DFT results

At the RPBE//r²SCAN+rVV10 level, the reaction Zr(NH2)2* + F* + NH3(g) → Zr(NH2)3* + HF(g) at the added Zr atom (originally bonded to 6 F) on β-ZrF4(100) slab with one ZrF4 unit added (1.54 nm² slab cell) (remark: not checked against measurements; a state may be metastable) shows a reaction energy of the ligand's uptake of 0.95 eV.

According to ωB97M-V//r²SCAN+rVV10, the reaction Ni* + en(g) → Ni(en)* (en = ethylenediamine) at the added Ni atom (originally bonded to 4 Cl) on NiCl2(10-14) carrying one additional NiCl2 formula unit (1.44 nm² slab cell) (remark: not checked against measurements) has a reaction energy of the ligand's uptake of -2.95 eV.

According to HSE06-D3(BJ)//r²SCAN+rVV10, the reaction InCl3* + CO(g) → InCl3(CO)* at a top In atom (originally bonded to 5 O) on In2O3 (bixbyite), (111) surface, no adsorbates (1.78 nm² slab cell) (remark: not checked against measurements; a state may be metastable; the last uptake includes an O atom's return to its site) has a reaction energy of the ligand's uptake of 0.02 eV.

According to ωB97M-V//r²SCAN+rVV10, the reaction Al* + F* + H2O(g) → Al(OH)* + HF(g) at a top Al atom (originally bonded to 6 F) on six-coordinate site of α-AlF3(01-12) (1.92 nm² slab cell) (remark: not checked against measurements) has a reaction energy of the ligand's uptake of 0.05 eV.

At the HSE06-D3(BJ)//r²SCAN+rVV10 level, the reaction AlCl3* + pyridine(g) → AlCl3(py)* (py = pyridine) at a top Al atom (originally bonded to 3 O) on clean α-Al2O3(0001) (1.37 nm² slab cell) (remark: not checked against measurements; a state may be metastable) shows a reaction energy of the ligand's uptake of 1.04 eV.

According to RPBE//r²SCAN+rVV10, the reaction Y* + CF3COOH(g) → Y(CF3COO)* + H* (on O) at a top Y atom (originally bonded to 5 O) on Y2O3 (bixbyite), (111) surface, no adsorbates (1.94 nm² slab cell) (remark: not checked against measurements; a state may be metastable) has a reaction energy of the ligand's uptake of -2.00 eV.

At the ωB97M-V//r²SCAN+rVV10 level, the reaction Si* + H(Me2amd)(g) → Si(Me2amd)* + H* (on O) (Me2amd = N,N'-dimethylacetamidinate) at a top Si atom (originally bonded to 4 O) on amorphous SiO2 containing 1.4 free OH per nm² (1.45 nm² slab cell) (remark: not checked against measurements; another Si also takes a fifth neighbour, which the equation doesn't show; one patch of a glass that a learned potential made; the site is in a strained three-membered ring; the surface is metastable, as it has a lower form) shows a reaction energy of the ligand's uptake of -1.84 eV.

At the r²SCAN+rVV10 level, the reaction Zr(NMe2)* + F* + HNMe2(g) → Zr(NMe2)2* + HF(g) at a top Zr atom (originally bonded to 6 F) on β-ZrF4(-111) (1.80 nm² cell) (remark: not checked against measurements; a state may be metastable) shows a reaction energy of the ligand's uptake of 1.28 eV.